First-principles data

ScMg₂Se₃F (space group P6̄m2), (0001) biaxial strain, ε = +3% by GW (G0W0 from PBE) => calculated min. direct gap 3.046 eV
Sc5InN6 (space group C2/m) by PBEsol => bulk modulus 207 GPa
HfWS2Se2, sheet, on the lattice of HfZrS2Se2 by RPBE => density of states within about 0.2 eV of the Fermi energy 0.761 states/eV per atom
ZrTi₃O₈ (space group Cm) by rigid-ion Morse (force field) => atomic volume 13 Å^3/atom
MgCo₅O₆ (space group P3m1), at a pressure of 8 GPa by PBE => unit-cell parameter a 3.168 Å, lattice constant c 15.41 Å, mass per unit volume 5.146 g/cm^3, mean distance to the closest neighbouring atom 1.930 Å, average nearest-neighbor distance at the 4-coordinate Mg site 1.929 Å
Mn₂FeCo (space group P4/mmm), uniaxially strained by -1% along [001] by PBEsol => calculated bandgap 0.0 eV
PdAu (space group Pm-3m) by PBEsol (remark: without LO-TO splitting) => ω_max(Γ) 177 cm^-1
Ba₂PbGeF₁₂ (space group C2/m), uniaxially strained by -3% along [010] by PBEsol => unit-cell parameter a 6.569 Å, b-axis length 7.237 Å, lattice constant c 10.16 Å, mass per unit volume 5.516 g/cm^3, mean distance to the closest neighbouring atom 2.041 Å, minimum distance from Ge to its nearest neighbors 1.812 Å
InAlSb₂ (space group Cm), uniaxially strained by +1% along [001] by MACE-MPA-0 (machine-learned potential) => energy difference ΔE with respect to the unstrained lattice 0.509 meV/atom, σ_uniaxial (tensile > 0) 0.501 GPa
SnSSe (space group Cm), +1% biaxial strain in the (001) plane by PBE+D3(BJ) => atomic volume 24 Å^3/atom
CdSiMoO₆ (space group P312) by PBE => atomic volume 12 Å^3/atom
NdMn₂BP (space group Cmcm) by PBE => formation enthalpy -0.5 eV atom⁻¹